B3LYP-D4/C-PCM with no outer waters run on aqueous [Sc(C6H4O2)2(H2O)2]⁻, distorted octahedral, singlet, ligand bound by 4 phenolic O; ligand, in any protonation state: catecholate finished: shortest bond length from Sc to the ligand's phenolic O = 2.055 Å, longest bond length from Sc to the ligand's phenolic O = 2.092 Å, Sc–O distance to the aqua ligand = 2.261 Å